Simulation summary

When a neutral vacancy on the Se sublattice (VSe) in ordered AlGe0.75Si0.25Se [Pm] is calculated with r2SCAN+rVV10, the vacancy formation energy of the most electronegative element is 4.08 eV and the total magnetic moment difference (cell with one vacancy minus perfect cell) is 0.00 μ_B.